DFT results

With r²SCAN, we obtain for CsCH3 in P63mc, no. 186 a net spin moment of 0.00 μ_B/atom.